{"formula": "gas-phase reaction PCl2(NH2) → PCl2 + NH2", "xc": "a collision-limit estimate on ωB97M-V//PBE0-D3(BJ)", "remark": "not checked against measurements", "log10 of the upper limit to the high-pressure-limit rate constant (s⁻¹) at 200 °C": -19.9, "log10 of the upper limit to the high-pressure-limit rate constant (s⁻¹) at 300 °C": -13.3, "log10 of the upper limit to the high-pressure-limit rate constant (s⁻¹) at 400 °C": -8.7}
{"formula": "reaction CH3C(CH2)CC(CH2)CH3* + O* → CH3C(CH)CC(CH2)CH3* + OH* on the Ru(10-11) surface", "xc": "rev-vdW-DF2", "length of the breaking C-H bond in the transition state [Å]": 1.45, "H-O bond length in the transition state (forming bond) [Å]": 1.28, "rigid-slab imaginary frequency at the first-order saddle point, given as a positive number [1/cm]": 1515, "net atomic Bader charges summed over the adsorbate in the transition state [e]": -1.38, "E_ZPE(TS) − E_ZPE(IS) [eV]": -0.13}
{"formula": "amorphous InGaZnO4 quenched at 3 K/ps", "case": "O atom (of those within 4 Å) whose 1s level changes most at an O vacancy holding two H (charge 0)", "xc": "LAK ΔSCF on r2SCAN geometries", "remark": "not checked against measurements; a learned potential made the glass; some sites include a lasting rearrangement of the glass", "mean O 1s binding energy of 7 sites minus that of all O atoms in the defect-free film [eV]": -0.23, "O 1s chemical shift with respect to the average O 1s binding energy in the defect-free film, lowest of 7 sites [eV]": -0.68, "ΔBE(O 1s) relative to the O mean in the defect-free film (max of 7 sites) [eV]": 0.22, "1-sigma scatter of the oxygen 1s core-electron binding energy shift (ΔCEBE) across 7 sites [eV]": 0.34}
{"formula": "the gas-phase dissociative ionization e⁻ + SnBrI → SnI + Br⁺ + 2 e⁻", "xc": "ωB97M-V//ωB97X-D3(BJ)", "remark": "not checked against measurements", "0 K thermochemical limit for the reaction [eV]": 14.89}
{"formula": "(0001) surface of β-Si3N4 terminated by NH2 (6.0 nm⁻²) and NH (6.0 nm⁻²)", "case": "etch step (*N)2(*NH)GeF + HF(g) → (*N)2GeF2···*NH2 (HF adding across the Ge-N back bond (to *NH); Ge in place of the reacting Si atom), 1.50 nm² cell", "xc": "transition-state theory on RPBE//r2SCAN+rVV10", "remark": "r2SCAN+rVV10 missed its lab check on barriers; a higher saddle may lie on the way", "log10 of the reaction rate per free site in s⁻¹ from the gas phase at 1 Torr and 250 °C": -6.5, "log10 of the reaction rate per free site in s⁻¹ from the gas phase at 1 Torr and 600 °C": -3.0, "log10 k (k in s⁻¹, reaction from the adsorbed state, 25 °C)": -10.6, "log10 k (k in s⁻¹, reaction from the adsorbed state, 250 °C)": -0.7, "log10 k (k in s⁻¹, reaction from the adsorbed state, 600 °C)": 4.6}
{"formula": "bare tetragonal SrTiO3(001), TiO2-ended", "case": "surface Ti atom (bonded to 5 O; 0.1 Å below the surface's top heavy atom; one of 8 alike)", "xc": "HSE06 ΔSCF on r2SCAN+rVV10 geometries", "remark": "its lab check passed, but had no case like this; the real surface's full reconstruction is left out; less sure for a transition metal in a compound", "Ti 2p3/2 BE shift from the substrate signal [eV]": -0.31}
{"formula": "reaction Al(acac)(CH3)2* → Al(acac)(CH3)* + CH3* on Al-terminated θ-CuAl2(001)", "case": "acac: acetylacetonate", "xc": "optB88-vdW//rev-vdW-DF2", "remark": "the same calculation in rev-vdW-DF2 missed its lab check", "activation barrier relative to the adsorbed reactant [eV]": 0.52, "transition-state energy relative to the gas-phase reactant [eV]": -1.62}
{"formula": "a shorted capacitor of polar (Pca21) ZrO2 (001) between Re(0001) electrodes", "case": "8 cation planes thick, hcp Re strained to fit the film, abrupt single-domain model, polarization counted from cubic fluorite", "xc": "TASK on r2SCAN+rVV10 geometries", "remark": "the same calculation in r2SCAN+rVV10 missed its lab check; the electrode is strained by up to 6.0%; includes any change in the interface's bonding", "electron barrier with polarization pointing away from the electrode minus that with it pointing toward the electrode [eV]": -0.68}
{"formula": "B2H6 adsorbed on H-terminated Si(110), with one H on each top Si atom", "case": "coverage 0.80 per nm², intact", "xc": "HSE06-D3//r2SCAN+rVV10", "remark": "not checked against measurements", "adsorbate binding energy Eb (more negative = stronger binding) [eV]": -0.23}
{"formula": "reaction MoH(Cp)* → Mo(Cp)* + H* on Si-terminated Mo3Si(110)", "xc": "rev-vdW-DF2", "remark": "this method missed its lab check", "activation barrier relative to the adsorbed reactant [eV]": 0.38}
{"formula": "substitutional tungsten defect (W_In) near the interface of bixbyite In2O3(001) capped with amorphous Al2O3", "case": "6.6 Å into the bixbyite In2O3 from interface 1", "xc": "hybrid DFT (HSE06)", "remark": "one site in one model; this method missed its lab check", "ε(+3/+2) relative to the valence band maximum of bixbyite In2O3 [eV]": 2.57}
{"formula": "hexagonal La2O3", "sg": "P-3m1", "case": "vanadium (V, which isn't a vacancy) on La's site, in its lowest form at each charge", "xc": "DFT (r2SCAN)", "remark": "the supercell may bias an open shell's anisotropy; not checked against measurements", "dΔE_f/dε for (001) in-plane biaxial strain (positive in tension), q = +1, εF = 0 at the VBM [meV/%]": 209, "rate of change of the formation energy with uniaxial-stress tensile strain along [100], q = +1, Fermi energy at the valence band edge, lowest value over orientations [meV/%]": 33, "upper limit over orientations of the formation energy vs. tensile strain slope, uniaxial stress along [100], charge +1, Fermi energy at the valence band edge [meV/%]": 44}
{"formula": "few-layer WSe2 (5 layers, AbA CaC AcA CbC BcB stacking order)", "case": "sites lettered from the bottom, anions in capitals", "xc": "DFT (LDA)", "remark": "not checked against measurements", "vacuum-aligned VBM (upper-side vacuum) [eV]": -5.103, "conduction band edge Ec relative to the vacuum level on the upper side [eV]": -4.152}
{"formula": "amorphous ternary oxide containing indium and gallium in a mole ratio of 1 to 1", "case": "Ga atom (bonded to 5 O; to 4 O without the defect; 2.66 Å from the defect) at interstitial H (charge +1; as a hydroxyl; nearest metals In at 2.7 Å, Ga at 2.7 Å, In at 2.7 Å, Ga at 2.8 Å and In at 2.9 Å)", "xc": "DFT (r2SCAN)", "remark": "not checked against measurements; a learned potential made the glass; includes a lasting rearrangement of the glass; without the cell's charged background, about 0.2 eV higher per unit of positive charge; with the core hole its sign may differ", "initial-state Ga 1s core-level shift (CLS) from the mean Ga binding energy in the defect-free film [eV]": -0.59, "defect-induced initial-state shift in the Ga 1s binding energy of the same atom [eV]": -0.27}
{"formula": "4H-silicon carbide", "case": "B_Si-V_C, on the hexagonal site of C and the quasi-cubic site of Si, net spin 1 μB at charge 0 and 0 μB at charge -1", "xc": "DFT (r2SCAN)", "remark": "such energies were too low in their lab check", "vertical photoionization energy for electron emission from charge state -1 [eV]": 0.80, "classical (Franck-Condon) emission energy for radiative hole capture at charge -1 [eV]": 1.81}
{"formula": "clean (111) surface of copper", "case": "MoOF4 adsorbed, 0.88 nm² cell", "xc": "RPBE//r2SCAN+rVV10", "remark": "not checked against measurements", "adsorption energy of the intact molecule, negative when bound [eV]": 0.48}
{"formula": "shorted Hf0.5Zr0.5O2 FeCAP (Pca21 phase, (001) orientation) with VN(110) on both sides", "case": "8 cation planes thick, ordered alloy, rock-salt VN strained to fit the film, single domain, polarization counted from cubic fluorite", "xc": "PBEsol with a finer k-mesh on r2SCAN+rVV10 geometries", "remark": "the same calculation in HSE06 missed its lab check; the electrode is strained by up to 6.4%; an electrode reconstructed; an interface reacted", "electron Schottky barrier height with polarization pointing away from the interface [eV]": 1.68, "electron Schottky barrier height with polarization pointing toward the interface [eV]": 1.40, "hole injection barrier at the electrode from which the polarization points away [eV]": 2.37, "p-type Schottky barrier with polarisation pointing towards the interface [eV]": 2.66}
{"formula": "gallium nitride (GaN)", "case": "Rh_Ga defect, in its lowest form at each charge", "xc": "DFT (r2SCAN)", "remark": "not checked against measurements", "lowest eigenvalue of the elastic dipole tensor in charge state 0 (positive for lattice expansion) [eV]": 0.4, "median of the three elastic dipole tensor eigenvalues for the defect with charge 0 (positive when the crystal tends to expand) [eV]": 7.6, "maximum eigenvalue of the elastic dipole tensor Pij for q = 0 (positive = expansive) [eV]": 7.6}
{"formula": "dititanium nitride (Ti2N)", "sg": "P42/mnm, no. 136", "case": "Mo diffusion via vacancies, on Ti's site, paired with a vacancy of Ti", "xc": "DFT (r2SCAN)", "magnetic moment of Mo at the transition state [μ_B]": 0.18, "saddle-point relaxation volume [Å^3]": -1.7, "minimum Mo-N distance at the transition state [Å]": 2.00, "minimum Mo-Ti distance at the transition state [Å]": 2.53}
{"formula": "gas-phase reaction SbH2(NEt2) → SbH2 + NEt2", "xc": "CCSD(T)//PBE0-D3(BJ)", "remark": "not checked against measurements", "BDE_298 [kJ mol⁻¹]": 202.7}
{"formula": "Tl-substituted InGaZnO4 (R3m, 25% of the In sublattice, 3.1×10²¹ cm⁻³)", "case": "crystal with Ga and Zn in separate layers, periodic array of neutral dopants, at the undoped r2SCAN lattice, no spin-orbit coupling", "xc": "LAK on r2SCAN geometries", "remark": "the same calculation in HSE06 missed its lab check", "calculated Eg(doped) − Eg(undoped), taken between host-like band edges [eV]": -0.284}
{"formula": "α-Al2O3(0001) slab with a fluorinated surface holding 15.3 F per nm²", "case": "reaction Al* + 3 F* + CH3COOH(g) → Al vacancy + AlF2(CH3COO)(g) + HF(g) at a top Al atom (originally bonded to 3 O and 3 F), 1.37 nm² cell", "xc": "RPBE//r2SCAN+rVV10", "remark": "r2SCAN+rVV10 missed its lab check on which materials etch", "overall reaction energy per removed atom [eV]": 2.14}
{"formula": "cubic yttrium oxide", "case": "N_O defect, charge -1, C1 symmetry, local vibrational mode: the only one", "xc": "PBEsol at r2SCAN's lattice", "remark": "its lab check passed, but had no case like this", "mode frequency (harmonic) [1/cm]": 635}
{"formula": "bixbyite In2O3", "sg": "Ia-3", "case": "Cr on In's site, charge 0, spin 3/2, on the In site with 6 O at a mean 2.18 Å, about S6 symmetry, nucleus: In with 6 O at 2.13 to 2.23 Å, 3.31 Å from the atom with the most spin, mean of 6 alike", "xc": "PBEsol on HSE06 geometries", "remark": "the isotropic part lacks core polarization", "isotropic hyperfine coupling constant a_iso for ¹¹⁵In [MHz]": 93.0, "axial component of the ¹¹⁵In hyperfine tensor, (A∥ − a_iso)/2 [MHz]": 1.16}
{"formula": "gas-phase ion-pair formation e⁻ + GaH3(SMe2) → GaH2(SMe2)⁺ + H⁻ + e⁻", "xc": "CCSD(T)//ωB97X-D3(BJ)", "remark": "not checked against measurements", "0 K thermochemical limit for the reaction [eV]": 8.34}
{"formula": "gas-phase reaction Al(CH3CH(CH2)CH3)Cl2 → AlCl2 + CH3CH(CH2)CH3", "xc": "ωB97M(2)//PBE0-D3(BJ)", "remark": "not checked against measurements", "reaction enthalpy ΔrH at T = 298 K [kJ mol⁻¹]": 338.7}
{"formula": "O3≡Si• dangling bond near the SiO2/Si0.75Ge0.25(110) interface, with the Si0.75Ge0.25 pseudomorphically strained to Si", "case": "4.3 Å into the amorphous SiO2 from interface 2, total charge 0, reaction: Si• + H2 → Si-H + H", "xc": "HISS", "remark": "one path at one site in one model; the reactants have a lower arrangement; the products have a lower arrangement; the same calculation in HSE06 missed its lab check", "reaction energy ΔEr (EFS − EIS) [eV]": 0.09}
{"formula": "amorphous In-Ga-Zn-O (In:Ga:Zn = 1:1:4)", "case": "O atom (bonded to 1 In, 1 Ga and 2 Zn; 2.85 Å from the defect) at an O vacancy holding one H (charge +1; as H on metal; the missing O was bonded to 1 Ga and 2 Zn; nearest metals Ga at 1.7 Å, Zn at 1.9 Å, Zn at 2.9 Å, Ga at 3.4 Å and Zn at 3.4 Å)", "xc": "HSE06 on r2SCAN geometries", "remark": "such values missed their lab check; a learned potential made the glass", "oxygen-17 quadrupolar coupling C_Q [MHz]": 1.58}
{"formula": "gas-phase reaction TiCp(OMe)3 + H2O → Ti(OH)(OMe)3 + CpH", "xc": "transition-state theory on CCSD(T)//PBE0-D3(BJ)", "remark": "not checked against measurements; the barrier from the reactants' complex may be much higher", "log10 of the reaction frequency per molecule (s⁻¹) in 100 Pa of co-reactant at 200 °C": -7.9, "log10 of the reaction frequency per molecule (s⁻¹) in 100 Pa of co-reactant at 300 °C": -6.1, "log10 of the reaction frequency per molecule (s⁻¹) in 100 Pa of co-reactant at 400 °C": -4.8}
{"formula": "Mo(110) with adsorbed Mo(PF3)6", "xc": "rev-vdW-DF2", "longest Mo-P bond length in the adsorbate [Å]": 2.38, "longest F-P bond length in the adsorbate [Å]": 1.58}
{"formula": "gaseous TiCpCl3⁻", "case": "doublet, anion of: trichloro(cyclopentadienyl)titanium", "xc": "ωB97X-D3(BJ)", "min. Ti-C distance (centre to ligand) [Å]": 2.327, "maximum Ti–C distance (central atom to ligand) [Å]": 2.423, "Ti(center)–Cl(ligand) distance [Å]": 2.339, "smallest ∠(Cl–Ti–Cl) [°]": 100, "maximum bond angle θ(Cl-Ti-Cl) [°]": 105, "minimum Cl–Ti–Cp angle [°]": 112}
{"formula": "gaseous IrCp", "case": "name: (cyclopentadienyl)iridium", "xc": "ωB97X-D3(BJ)", "min. Ir-C distance (centre to ligand) [Å]": 2.121, "maximum Ir–C distance (central atom to ligand) [Å]": 2.330}